DFT results

revTPSS gives ordered Sn<sub>0.25</sub>Si<sub>0.75</sub>O<sub>2</sub> (#65) (on the lattice of GeSi3O8) an effective mass of electrons of 0.38 m_e.
LDA predicts that NbRb<sub>3</sub>O<sub>8</sub> (#121) has an effective mass of electrons of 1.96 m_e.
PBE+U gives LiInW2O8 (P2) (remark: doubtful) an effective mass of electrons of 2.39 m_e.
LDA gives Li4InVO6 (Cm) (remark: doubtful) an effective mass of electrons of 4.12 m_e.
PBEsol gives ordered Hf<sub>0.75</sub>Ti<sub>0.25</sub>O<sub>2</sub> (#38) (on the lattice of Hf3ZrO8) (remark: doubtful) an effective mass of electrons of 2.62 m_e.
GLLB-SC predicts that zincblende cadmium telluride (+2.4% uniaxial strain along [110]) has an effective mass of electrons of 0.08 m_e. Experimentally, unstrained CdTe (F-43m) has an electron mass of 0.11 m_e (298 K).
r²SCAN+D3(BJ) gives In5AlP6 (Cm) (+3% uniaxial strain along [001], other dimensions held) an effective mass of electrons of 0.09 m_e.
rVV10 gives ordered Mo<sub>0.5</sub>W<sub>0.5</sub>Te<sub>2</sub> (#12) (-0.5% uniaxial strain along [010]) (remark: doubtful) an effective mass of electrons of 0.52 m_e.
LDA gives ordered AlSe<sub>0.5</sub>S<sub>0.5</sub> (#187) an effective mass of electrons of 0.48 m_e.
PBEsol predicts that ordered Sc<sub>0.5</sub>In<sub>0.5</sub>N (#166) (+1.6% uniaxial strain along [0001]) has an effective mass of electrons of 0.67 m_e.
optB88-vdW predicts that antifluorite disodium oxide (+1.5% shear strain between [001] and [110]) has an effective mass of electrons of 0.33 m_e.
PBE gives orthorhombic cadmium metastannate an effective mass of electrons of 0.14 m_e.
PBEsol gives ordered In<sub>0.5</sub>Ga<sub>0.5</sub>AlSe<sub>3</sub> (#8) an effective mass of electrons of 0.15 m_e.
PBE gives Hf<sub>2</sub>LaNaO<sub>6</sub> (#38) an effective mass of electrons of 1.00 m_e.
AM05 predicts that CuScSrS<sub>3</sub> (#63) has an effective mass of electrons of 0.73 m_e.
rVV10 gives Pb<sub>3</sub>SeO<sub>6</sub> (#63) (at 1.5 GPa) an effective mass of electrons of 0.53 m_e.
PBEsol gives ordered In<sub>0.5</sub>Ga<sub>0.25</sub>Al<sub>0.25</sub>N (#8) (+1.5% uniaxial strain along [100]) an effective mass of electrons of 0.08 m_e.
PBE+U predicts that CsLiCrO4 (F-43m) (remark: doubtful) has an effective mass of electrons of 4.24 m_e.
PBEsol gives Ag<sub>3</sub>Li<sub>3</sub>Cl<sub>5</sub>Br (#156) an effective mass of electrons of 0.35 m_e.
rev-vdW-DF2 gives SnKCsCl<sub>6</sub> (#216) (-0.8% uniaxial strain along [001]) an effective mass of electrons of 0.46 m_e.
PBE predicts that MgZnSe2 (P3m1) has an effective mass of electrons of 0.13 m_e.
PBEsol predicts that TiSrGeO<sub>5</sub> (#14) (+2.4% biaxial strain in the (001) plane, other dimensions held) has an effective mass of electrons of 1.09 m_e.
PBEsol predicts that Sr2H3NO6 (P-62m) has an effective mass of electrons of 2.31 m_e.
r²SCAN+D3(BJ) gives RbBSe<sub>3</sub> (#14) an effective mass of electrons of 1.03 m_e.